DFT results

compound  space group  system  method  remark  result
AgLa$_{3}$SiS$_{7}$  P6$_{3}$  substitutional cobalt on the lanthanum site  r2SCAN with HSE06 band edges  further charges may be stable  no. of unpaired electrons for defect charge +2 2; no. of unpaired electrons for defect charge -1 3; no. of unpaired electrons for defect charge -2 2
InGeS3  C2/m  -  HSE06 hybrid DFT  -  calculated monolayer bandgap E$_{g}$ 1.71 eV
Ba2Ta11Nb4O32  R-3  random alloy  HSE06 hybrid DFT  -  calculated bandgap 0.80 eV
TiAs$_{2}$O$_{7}$  C2/c  substitutional silicon on the arsenic site  r2SCAN with HSE06 band edges  -  no. of unpaired electrons for defect charge +2 1; no. of unpaired electrons for defect charge +1 0.00; no. of unpaired electrons for defect charge -1 0.00
sillimanite (Al$_{2}$SiO$_{5}$)  -  substitutional boron on the silicon site  r2SCAN with HSE06 band edges  further charges may be stable  E(0/-) - E$_{VBM}$ 1.80 eV; E$_{CBM}$ - E(0/-) 5.27 eV
Cu$_{2}$Sb  P4/nmm  (001) slab, outermost layer Sb, subsurface Cu  r2SCAN meta-GGA  -  directionally averaged tensile surface stress 2.0 N/m
zinc blende InP  -  vacancy-mediated iron diffusion on the indium sublattice, q = -3, unpaired electrons: 5  r2SCAN meta-GGA  -  ΔE$_{m}$ for 3D migration 1.52 eV; maximum E$_{saddle}$ among steps that move the dopant 1.48 eV
GaAs  F-43m  Mg migration by the vacancy mechanism, zinc-blende, on Ga's site, paired with a vacancy of Ga, charge -4  r2SCAN meta-GGA  The guest and the vacancy have formal charges of one sign, so they may repel, and be kept together only by the definition; In r2SCAN a form with the empty site further from the guest, or the host further rearranged, lies up to 0.2 eV below the lowest compact form; The r2SCAN search in 216 sites also met a path whose top is at only about 1.8 eV  ΔE$_{m}$ for 3D migration 2.11 eV; maximum E$_{saddle}$ among steps that move the dopant 0.99 eV
AlCu$_{2}$S$_{3}$  Imm2  (011) slab, outermost layer Cu, subsurface S and Al  r2SCAN meta-GGA  -  work function φ 5.41 eV
Ca5Sb2As2  Cmce  (110) surface, ending in half a plane of Ca over Ca and Sb  r2SCAN+rVV10  -  work function φ 3.69 eV
Al$_{2}$SbAs  I$\bar{4}$2d  substitutional oxygen on the arsenic site  HSE06 hybrid DFT  -  E(+/-) - E$_{VBM}$ 0.99 eV; E$_{CBM}$ - E(+/-) 0.84 eV
FeLa  R$\bar{3}$m  -  r2SCAN+rVV10  -  volume 24.3 Å3/atom
Ta$_{4}$Na$_{2}$O$_{11}$  R$\bar{3}$c  (01$\bar{1}$2) slab, outermost layer Na$_{0.5}$O (out of NaO), subsurface TaO, from the bulk band edges  HSE06 hybrid DFT  -  electron affinity χ 3.01 eV
SrBaNF  R3m  (11$\bar{2}$0) slab, outermost layer SrBaNF, subsurface SrBaNF  r2SCAN meta-GGA  -  surface energy 0.63 J/m^2
SnLa$_{3}$O$_{3}$  C2/m  (010) slab, outermost layer SnLa3O3, subsurface SnLa3O3  r2SCAN meta-GGA  -  outward relaxation of surface La atoms relative to the slab center -0.06 Å; outward relaxation of surface Sn atoms relative to the slab center -0.86 Å
IrAl$_{2}$In$_{2}$Ba$_{5}$O$_{13}$Cl  P6$_{3}$/mmc  (10$\bar{1}$0) slab, outermost layer Ba$_{4}$Al$_{2}$O$_{3}$Cl, subsurface 2 O, from the bulk band edges  r2SCAN meta-GGA  -  electron affinity χ 3.77 eV
CaAl2Te4  P4/nbm  F on Te's site  r2SCAN+rVV10 with HSE06 band edges  -  no. of unpaired electrons for defect charge +1 0.00; no. of unpaired electrons for defect charge 0 1; no. of unpaired electrons for defect charge -1 0.00
Fe$_{2}$BP$_{3}$O$_{12}$  P6$_{3}$/m  (10$\bar{1}$1) slab, outermost layer O (out of FePO$_{2}$), subsurface O, FePO (out of FePO$_{2}$) and O, from the bulk band edges  HSE06 hybrid DFT  -  electron affinity χ 4.59 eV
CrWO4  Cmmm  (111) surface, ending in 2 O over CrW, from the bulk band edges  HSE06 hybrid DFT  -  electron affinity χ 4.64 eV
NaGaCr2O8  C2/m  (11-2) surface, ending in O over O  r2SCAN meta-GGA  -  surface energy 0.34 J/m^2
low quartz (SiO$_{2}$)  -  sulfur-germanium pair (S$_{\mathrm{O}}$–Ge$_{\mathrm{Si}}$)  HSE06 hybrid DFT  the host may rearrange around Ge_Si–S_O(-2)  E$_{b}$ for Ge$_{\mathrm{Si}}$[-] + S$_{\mathrm{O}}$[0] + e⁻ -> (Ge$_{\mathrm{Si}}$–S$_{\mathrm{O}}$)[2-] (isolated defects minus complex) 1.92 eV
RbHSO4  Pc  H vacancy, site 2a at 0.0 0.43 0.3  r2SCAN with HSE06 band edges  further charges may be stable  no. of unpaired electrons for defect charge 0 1; no. of unpaired electrons for defect charge -1 0.00
MoSeS  P$\bar{6}$m2  selenium-on-molybdenum antisite defect, 1a position (0, 0, 0), optimal growth conditions for forming this defect  r2SCAN+rVV10 with HSE06 band edges  further charges may be stable  defect formation energy of the 0 charge state for E$_{F}$ at the valence band edge 3.67 eV; defect formation energy of the -1 charge state for E$_{F}$ at the valence band edge 4.34 eV; defect formation energy of the -2 charge state for E$_{F}$ at the valence band edge 5.65 eV
TbLiSe$_{2}$  R$\bar{3}$m  native selenium interstitial  r2SCAN with HSE06 band edges  further charges may be stable; 4f levels left out  E(2+/0) - E$_{VBM}$ 0.41 eV; E$_{CBM}$ - E(2+/0) 1.90 eV; E(0/2-) - E$_{VBM}$ 2.17 eV; E$_{CBM}$ - E(0/2-) 0.13 eV